Simulation summary

formula	space group	case	method	remark	result
cubic AgCl(100) on a cubic CdTe(110) substrate	-	-	r2SCAN+rVV10	-	work of separation 0.405 J/m²; shortest distance across 2.70 Å; interface dipole 0.0443 eV
F-43m ZnSe(110) on Pnma YScO3(001)	-	-	r2SCAN+rVV10	-	work of separation 1.30 J/m²; shortest distance across 1.95 Å; interface dipole 0.883 eV
wurtz-stannite Cu2MgSiS4(010) on top of hexagonal ZnS(10-10) [4H polytype]	-	-	r2SCAN+rVV10 with HSE06 band edges	-	valence offset (film less substrate) 0.501 eV; conduction offset (film less substrate) 0.166 eV
fcc Pt(111)/rhombohedral AlF3(0001) interface	-	-	r2SCAN+rVV10 with HSE06 band edges	this method failed a lab check: a barrier's change between two metals on one substrate	electron barrier 4.41 eV; hole barrier 6.34 eV
cubic PbTe(100) on top of cubic Rb3AuO(110)	-	-	r2SCAN+rVV10 with HSE06 band edges	-	valence offset (film less substrate) -0.752 eV; conduction offset (film less substrate) -1.34 eV
Ca6TiO8	Fm-3m	(210) surface	DFT (r2SCAN)	-	surface energy 1.22 J/m²
P21 HfZrO4(102) [ferroelectric hafnia (210)] on P21/c Mg3P2O8(011), fit 2	-	-	r2SCAN+rVV10	-	work of separation 1.27 J/m²; shortest distance across 1.93 Å; interface dipole -0.426 eV
P42/mmc PtS(101) on I4/mmm SrO2(001)	-	-	r2SCAN+rVV10	-	work of separation 0.682 J/m²; shortest distance across 2.10 Å; interface dipole 2.39 eV